{"formula": "surface-hydroxylated m-HfO₂(001) (7.6 OH_br/nm²)", "case": "O atom (bonded to H and O, and to Hf of the surface) of intact adsorbed H2O2, coverage 0.95 per nm²", "xc": "r2SCAN ΔSCF on r2SCAN+rVV10 geometries", "remark": "not checked against measurements", "ΔBE_i(O 1s) vs. gas-phase H₂O₂, O bonded to H and O [eV]": 1.49}